Computed values

[PET-OMat-S (machine-learned potential)] Cs3Ag3P2 in R-3m: lowest optical phonon at the zone centre (negative if imaginary) = 30.08 cm⁻¹
[SOGGA] YRh4P3 in P4/mmm, lattice fixed to that of CaRh4P3: density of states within about 0.2 eV of the Fermi level = 0.434 states/eV per atom
[r2SCAN meta-GGA] CoAl2 in Cmcm: density of states within about 0.2 eV of the Fermi level = 0.400 states/eV per atom, Drude plasma energy (mean over directions) = 4.402 eV, resistivity times mean free path, ρλ (mean over directions) = 14.09 10⁻¹⁶ Ω m²
[rVV10] CuSeO3 (copper selenite) in P-1, lattice fixed to that of AgSeO3 (remark: without LO-TO splitting): top optical phonon = 695 cm-1
[r2SCAN meta-GGA] BaSrZnAl in R3m: density of states within about 0.2 eV of the Fermi level = 1.033 states/eV per atom, mean Fermi velocity = 2.514 10⁵ m/s, Drude plasma energy (mean over directions) = 2.660 eV, Drude plasma energy (in the basal plane) = 3.162 eV, Drude plasma energy (along c) = 1.110 eV, resistivity times mean free path, ρλ (mean over directions) = 23.73 10⁻¹⁶ Ω m²
[HISS] BaSr3Sn2S8 in C2: hole mass (harmonic mean over directions) = 0.745 m_e, energy of mixing from Sr2SnS4 and Ba2SnS4 in the Ama2 structure = 0.034 meV/atom
[PET-MAD-S 1.6 (machine-learned potential)] MgPdZn2 in I4/mmm: energy of formation = -0.43 eV/atom
[vdW-DF] LaAu in Cmcm, lattice fixed to that of LaNi: density of states within about 0.2 eV of the Fermi level = 0.776 states/eV per atom, mean Fermi velocity = 4.149 10⁵ m/s
[rVV10] CdI2-type nickel dioxide, uniaxially strained by +0.8% along [1-100] (remark: doubtful: it relaxed to a cell whose proportions differ from the given one's by over 8%): lowest optical phonon at the zone centre (negative if imaginary) = 466.5 cm⁻¹
[revTPSS] Ti3In in Pm-3m (remark: doubtful): mean Fermi velocity = 2.018 10⁵ m/s
[PET-MAD-S 1.6 (machine-learned potential)] FrCu3S2 in P-3m1 (remark: doubtful: it relaxed to a cell whose proportions differ from the given one's by over 8%): shear modulus (Hill average) = 6.03 GPa, Young's modulus (Hill average) = 15.55 GPa, elastic constant C11 = 20.44 GPa, elastic constant C12 = 5.06 GPa, elastic constant C13 = 10.30 GPa, elastic constant C33 = 18.84 GPa
[HSE06 hybrid DFT] ZnPbBi2 in I-42d, lattice fixed to that of ZnSnBi2: lowest optical phonon at the zone centre (negative if imaginary) = 18.66 cm⁻¹